rhombohedral Co2 Cu1 Sc4 (0001) in R-3m (14.1 Å thick film) was studied in DFT-HSE06 (remark: doubtful: it includes the strain energy of another functional's geometry), where its surface energy per unit area equals 1.16 J m⁻².

The (010) surface of LaSb2 in P21/c (7.3 Å film) was studied in DFT-r2SCAN (remark: doubtful: it includes the strain energy of another functional's geometry), where its surface energy per unit area equals 0.66 J m⁻².